First-principles data

| Crystal | Theory | Remark | Result |
|---|---|---|---|
| Mn on W's site beside O on Se's site in free-standing monolayer 2H-WSe2 | rev-vdW-DF2 | - | most stable charge with Fermi level in mid gap 0.00 e |
| adsorbed Ni atom on suspended monolayer MoS2 (2H phase) under 2% biaxial compression | r2SCAN+rVV10 | - | most stable charge with Fermi level in mid gap 0.00 e |
| Pb atom occupying the N lattice site of a freestanding h-BN single layer | dielectric-dependent range-separated hybrid r2SCAN | - | most stable charge with Fermi level in mid gap 0.00 e; highest stable charge 1 e; lowest stable charge -1 e |
| 2% biaxially compressed free-standing ML 2H-WS2 containing one Mo_W defect | dielectric-dependent range-separated hybrid r2SCAN | a charge is only barely stable | most stable charge with Fermi level in mid gap 0.00 e; highest stable charge 0.00 e; lowest stable charge -1 e |